Calculated properties

| Crystal | Symmetry | System | Theory | Remark | Result |
|---|---|---|---|---|---|
| Mg2Mn2TeSe3 | Fmm2 | - | GGA-PBEsol | not the ground state | volumetric magnetocrystalline anisotropy K_mc (positive for easy axis, negative for easy plane) 0.228 MJ/m³; M_orb for the most magnetic atomic species 0.017 μ_B; energy relative to the composition-weighted average of MgMnTe2 and MgMnSe2 in their P-4m2 forms 7.318 meV/atom; Poisson's ratio (Voigt–Reuss–Hill average) 0.379; aggregate compressional wave velocity V_P 4.035 km/s; v_t (polycrystal) 1.782 km/s |
| Mg2Cd3O5 | Imm2, #44 | - | HSEsol | - | calculated bandgap energy 2.0 eV |
| InAl7P3As5 | Cm, #8 | neutral arsenic vacancy (site 3 of 5), simulation box of 48 atoms | AM05 | - | total spin magnetic moment of the cell 0.998 μ_B; maximum local spin moment 0.050 μ_B |
| MnPdPt4 | C2/m | - | r²SCAN | not the ground state | formation energy -0.3 eV atom⁻¹ |
| Y2ScAlN4 | I-4 | Ge substituting for Al, 1 in 4 | HSE | doubtful | total spin magnetic moment of the cell 0.000 μ_B; maximum local spin moment 0.000 μ_B |
| Sr4CaO5 | I4/m | (001) surface, 10.1 Å film | GGA-PBEsol | - | surface energy per unit area 0.6 J/m2 |
| Ag3AuHg4S4 | P-1, #2 | - | MACE-MPA-0 (machine-learned potential) | - | G_VRH 4.92 GPa; aggregate Young's modulus Y (VRH) 13.53 GPa; highest Γ-point phonon frequency of the simulation cell 323.0 cm^-1; Poisson's ratio (Voigt–Reuss–Hill average) 0.376; aggregate compressional wave velocity V_P 1.799 km/s; v_t (polycrystal) 0.802 km/s |
| Hf2GeN | P6_3/mmc, #194 | - | BEEF-vdW | doubtful: it includes the strain energy of another functional's geometry | formation energy -1.1 eV atom⁻¹ |
| NaBa3IrO6 | R-3c | neutral Na vacancy, 44-atom cell, from the pure elements | r²SCAN | - | ΔE_f 2.6 eV |
| Sc2MnGe2 | P4/mbm | (100) surface, 6.5 Å film | r2SCAN+rVV10 | not the ground state | calculated bandgap energy 0.0 eV |
| LaPd2Ga2 | P4/nmm, #129 | - | r²SCAN | - | unit-cell parameter a 4.438 Å; length of lattice vector c 9.963 Å; density 8.313 g/cm3; mean nearest-neighbor separation 2.682 Å; smallest interatomic separation 2.494 Å |
| TaMoS3Se | R3m | neutral Se-on-S antisite (site 2 of 3), 24-atom cell, from the pure elements | vdW-DF-C09 | doubtful: it includes the strain energy of another functional's geometry | ΔE_f 0.8 eV |
| Al4PAsSb2(0 1 0) slab | Cm, #8 | thickness t = 6.2 Å | r²SCAN | - | surface energy per unit area 0.8 J/m2 |
| Ge4Si11C | Cm | - | GGA-PBEsol | - | unit-cell parameter a 16.47 Å; cell parameter along the b axis 3.780 Å; length of lattice vector c 12.57 Å |
| Hf5NbFe4(1 0 1) slab | P4/mmm, #123 | thickness t = 6.1 Å | r²SCAN | - | WF 4.0 eV |
| Na2AgCl3 | I4/mmm | (110) surface, 11.1 Å film | GGA-PBEsol | - | CBM depth below vacuum 2.9 eV |
| InAlTe3(0 1 0) slab | Cc, #9 | thickness t = 6.4 Å | HSE | - | CBM depth below vacuum 4.1 eV |
| SiSbSe3 | - | neutral selenium vacancy in a sheet, simulation box of 30 atoms | HSE | - | VBM depth below vacuum 5.7 eV |
| Rb2TiCl4Br2(1 0 0) slab | I4/mmm, #139 | thickness t = 14.3 Å | MS-PBEl | doubtful: it includes the strain energy of another functional's geometry | surface energy per unit area 0.1 J/m2 |
| Pt3Ni(1 1 0) slab | Pmmm, #47 | thickness t = 4.4 Å | LDA | - | net magnetization 0.4 μB/atom |
| Sc5Al3N8 | Pmmm, #47 | - | HSE | - | formation energy -1.7 eV atom⁻¹ |
| Sr3Ti2O6(1 0 1) slab | I4/mmm, #139 | thickness t = 11.5 Å | GGA-PBEsol | - | density of states N(E) averaged over approximately E_F ± 0.2 eV 0.380 states/eV per atom |
| Nb3Mn8Si | P3m1 | neutral Mn vacancy (next to 6 Mn), 36-atom cell | optPBE-vdW | doubtful | density of states N(E) averaged over approximately E_F ± 0.4 eV 1.321 states/eV per atom; spin polarization P close to the Fermi level 11.89 %; total spin magnetic moment of the cell 17.49 μ_B; maximum local spin moment 2.129 μ_B |
| Ge5Si | P31m, #157 | phosphorus substituting for silicon, 1 of 6 replaced | r²SCAN | doubtful | energy of substitution 0.4 eV |
| SiGe(0 1 0) slab | P2_1/m, #11 | H-terminated 5.9 Å slab | HSE | - | calculated min. direct gap 2.114 eV |
| CoNiInSb(1 0 0) slab | P2_1, #4 | thickness t = 14.6 Å | HSE | - | density of states N(E) averaged over approximately E_F ± 0.2 eV 0.354 states/eV per atom |
| Cr3HfTi2N6 | P3m1, #156 | neutral titanium vacancy (site 2 of 2), 48-atom cell, chemical potentials of the pure elements | HSE | doubtful: it includes the strain energy of another functional's geometry | ΔE_f 3.0 eV |
| Pt5S5Se3Te2 | P3m1 | - | r2SCAN+D3(BJ) | - | unit-cell parameter a 3.710 Å; length of lattice vector c 25.37 Å |
| Cd2SnS2Se | P3m1 | - | GGA-PBEsol | - | G_VRH 29.64 GPa; aggregate Young's modulus Y (VRH) 78.20 GPa; elastic tensor component C11 111.3 GPa; elastic tensor component C12 51.93 GPa; elastic tensor component C13 54.82 GPa; elastic tensor component C33 102.3 GPa |
| PtPdIn | C2/m, #12 | - | r²SCAN | - | formation energy -0.5 eV atom⁻¹ |
| Pb2Sn2SeTe3(10-10) slab | R-3m, #166 | thickness t = 6.4 Å | GGA-PBEsol | - | VBM depth below vacuum 4.5 eV |
| Sn6As2PSe6 | C2/m, #12 | - | rev-vdW-DF2 | - | density of states N(E) averaged over approximately E_F ± 0.4 eV 0.293 states/eV per atom; energy relative to the composition-weighted average of Sn2PSe2 and Sn2AsSe2 in their R-3m forms 1.224 meV/atom |